DFT results

With PBEsol, we obtain for interstitial O diffusion along the (101) twin boundary in C54-type TiSi₂ (with a the shortest axis and c the longest) (remark: not checked against measurements) a segregation energy from the same defect in bulk TiSi2 (negative if bound) of -0.39 eV.

Calculations on diffusion of the interstitial F along the coincidence interface of C54 TiSi2(001) with Si-terminated 3C-SiC(111) (matched at 3:7 surface cells, rotated by 10.7°, SiC strained by 1.6% and 1%, with a the shortest axis and c the longest) with r2SCAN (remark: this method missed its lab check; an idealized interface; some host atoms leave their sites in the lowest form) yield a segregation energy from the same defect in bulk TiSi2 (negative if bound) of -2.20 eV.